Simulation summary

According to r²SCAN, the Ba4YSbO8 (1 0 1) surface (Cmmm, no. 65) (terminated by O over Ba4YSbO6) has an outer atoms move out from slab middle (O) of 0.04 Å.